Computed values

| compound | method | remark | formation energy referenced to gas-phase CH4 and H2 [eV] |
|---|---|---|---|
| atomic C adsorbed on Al-terminated Al3Ta(110) | rev-vdW-DF2 | this method missed its lab check | 2.57 |